Computed values

When the etch step (*O)SiF3 + HCl(g) + H2O(g) → *OH + H2O(g) + SiClF3(g) (HCl breaking the last Si-O back bond, with H2O as the proton's relay; once the site has reacted with 1 HF) on α-quartz SiO₂(0001) slab at a geminal hydroxyl coverage of 9.7 OH/nm² (1.44 nm² supercell) is calculated with HSE06-D3(BJ)//r2SCAN+rVV10 with a ωB97M-V cluster correction (remark: r2SCAN+rVV10 missed its lab check on barriers; a proton is already shared or passed in the adsorbed state), the energy barrier from the adsorbed reactants to the transition state is 1.28 eV.